First-principles data

DFT (r2SCAN) gives GaPd$_3$Sr$_2$Ge$_4$ (#115) a R at λ = 450 nm of 45 %, a R at λ = 550 nm of 57 %, a R at λ = 633 nm of 61 % and a R at λ = 650 nm of 61 %.
DFT (r2SCAN) gives Au$_4$Ca$_3$Ge$_4$ (#71) a R at λ = 450 nm of 43 %, a R at λ = 550 nm of 40 %, a R at λ = 633 nm of 41 % and a R at λ = 650 nm of 42 %.
DFT (r2SCAN) gives Cu$_2$Ir$_2$Y$_3$Si$_4$ (#71) a R at λ = 450 nm of 38 %, a R at λ = 550 nm of 44 %, a R at λ = 633 nm of 48 % and a R at λ = 650 nm of 48 %.
DFT (r2SCAN) predicts that ThSi2-type PuSi$_2$ has a R at λ = 450 nm of 53 %, a R at λ = 550 nm of 55 %, a R at λ = 633 nm of 57 % and a R at λ = 650 nm of 57 %.
DFT (r2SCAN) gives CuIrSc$_2$ (#123) a R at λ = 450 nm of 36 %, a R at λ = 550 nm of 41 %, a R at λ = 633 nm of 50 % and a R at λ = 650 nm of 51 %.
DFT (r2SCAN) gives SrYNi2P2 (P-3m1) a R at λ = 450 nm of 30 %, a R at λ = 550 nm of 48 %, a R at λ = 633 nm of 48 % and a R at λ = 650 nm of 46 %.
DFT (r2SCAN) predicts that Zn$_9$Sc$_2$Y (#166) has a R at λ = 450 nm of 46 %, a R at λ = 550 nm of 48 %, a R at λ = 633 nm of 52 % and a R at λ = 650 nm of 54 %.
r²SCAN+rVV10 gives La$_2$AsTe (#166) a R at λ = 450 nm of 28 %, a R at λ = 550 nm of 28 %, a R at λ = 633 nm of 21 % and a R at λ = 650 nm of 20 %.
DFT (r2SCAN) gives Ni8ZnSi2 (C2/m) a R at λ = 450 nm of 50 %, a R at λ = 550 nm of 57 %, a R at λ = 633 nm of 62 % and a R at λ = 650 nm of 63 %.
DFT (r2SCAN) predicts that FeRhPdCu (F-43m) has a R at λ = 450 nm of 63 %, a R at λ = 550 nm of 67 %, a R at λ = 633 nm of 65 % and a R at λ = 650 nm of 64 %.
DFT (r2SCAN) gives Sn$_3$ZnIr$_2$Ba$_2$ (#8) a R at λ = 450 nm of 39 %, a R at λ = 550 nm of 40 %, a R at λ = 633 nm of 46 % and a R at λ = 650 nm of 48 %.
DFT (r2SCAN) gives Y4SiSe3 (Cmmm) a R at λ = 450 nm of 26 %, a R at λ = 550 nm of 29 %, a R at λ = 633 nm of 26 % and a R at λ = 650 nm of 25 %.
DFT (r2SCAN) gives SnAu$_6$Cu (#12) a R at λ = 450 nm of 54 %, a R at λ = 550 nm of 69 %, a R at λ = 633 nm of 76 % and a R at λ = 650 nm of 77 %.
DFT (r2SCAN) gives Pt6CuGa (P4/mmm) a R at λ = 450 nm of 60 %, a R at λ = 550 nm of 65 %, a R at λ = 633 nm of 63 % and a R at λ = 650 nm of 63 %.
DFT (r2SCAN) gives PdNi$_2$Y$_2$ (#71) a R at λ = 450 nm of 54 %, a R at λ = 550 nm of 56 %, a R at λ = 633 nm of 55 % and a R at λ = 650 nm of 54 %.
DFT (r2SCAN) gives BaCu2As4 (Fddd) a R at λ = 450 nm of 40 %, a R at λ = 550 nm of 42 %, a R at λ = 633 nm of 43 % and a R at λ = 650 nm of 43 %.
DFT (r2SCAN) predicts that NiCuSn4 (P4/mmm) has a R at λ = 450 nm of 64 %, a R at λ = 550 nm of 70 %, a R at λ = 633 nm of 73 % and a R at λ = 650 nm of 73 %.
DFT (r2SCAN) predicts that SnAlTi$_4$N$_2$ (#187) has a R at λ = 450 nm of 50 %, a R at λ = 550 nm of 53 %, a R at λ = 633 nm of 51 % and a R at λ = 650 nm of 51 %.
r²SCAN+rVV10 predicts that La$_5$Se$_6$ (#12) has a R at λ = 450 nm of 14 %, a R at λ = 550 nm of 17 %, a R at λ = 633 nm of 11 % and a R at λ = 650 nm of 10 %.
DFT (r2SCAN) predicts that CaAu3AlSn (C2/c) has a R at λ = 450 nm of 67 %, a R at λ = 550 nm of 68 %, a R at λ = 633 nm of 70 % and a R at λ = 650 nm of 70 %.
DFT (r2SCAN) gives SrScPt2Al (I-4m2) a R at λ = 450 nm of 39 %, a R at λ = 550 nm of 44 %, a R at λ = 633 nm of 46 % and a R at λ = 650 nm of 48 %.
DFT (r2SCAN) gives Ga$_6$Zn$_2$Ca (#123) a R at λ = 450 nm of 81 %, a R at λ = 550 nm of 81 %, a R at λ = 633 nm of 80 % and a R at λ = 650 nm of 80 %.
DFT (r2SCAN) predicts that Ni$_2$WSi$_3$ (#26) has a R at λ = 450 nm of 43 %, a R at λ = 550 nm of 46 %, a R at λ = 633 nm of 47 % and a R at λ = 650 nm of 47 %.
DFT (r2SCAN) predicts that HfCu2Au2 (R-3m) has a R at λ = 450 nm of 47 %, a R at λ = 550 nm of 45 %, a R at λ = 633 nm of 47 % and a R at λ = 650 nm of 47 %.